When V_O–N complex near the a-HfO2/a-InGaZn4O7 interface (in the amorphous HfO2, 1.0 Å away from interface 1) is calculated with HSE (remark: one site in one model), the total spin magnetization in charge state +4 is 1 Bohr magnetons, the closest-neighbor bond length of the N atom, to O, charge state +4 is 1.269 angstrom, the intrinsic atomic orbital (IAO) partial charge of N in charge state +4 is 0.07 e and the highest Hirshfeld atomic spin density, on N, q = +4 is 0.46 Bohr magnetons. We ran r²SCAN on diffusion of the pair of substitutional Cl and a vacancy on Ni sites along the (011) twin boundary in MnP-type NiSi (remark: not checked against measurements; may depend on the cell's width; the defect's lowest form includes an antisite, and might come apart) and found that its E_segr vs the same defect in bulk NiSi (<0 = bound) is -0.81 eV. When Mo incorporated on the Ti sublattice in rhombohedral barium titanium oxide is calculated with r²SCAN, the molybdenum Bader net charge at a total defect charge of +2 is 2.83 e, the molybdenum Bader net charge at a total defect charge of +1 is 2.58 e, the molybdenum Bader net charge at a total defect charge of 0 is 2.33 e and the molybdenum Bader net charge at a total defect charge of -1 is 2.08 e. We ran HSE06 ΔSCF on r2SCAN+rVV10 geometries on a C atom (in a molecule with no bond to the surface; bonded to 2 H and 2 C) of intact adsorbed (2,4-dimethylpentadienyl)(ethylcyclopentadienyl)ruthenium on hydroxylated α-Al2O3(0001) surface with 15.3 bridging OH groups per nm² (adsorbed at a surface density of 0.73 × 10¹⁴ per cm²) (remark: not checked against measurements) and found that its core-level C 1s binding-energy shift (relative to C bonded to 2 H and 2 C in gaseous Ru(EtCp)(dmpd)) is -0.77 eV.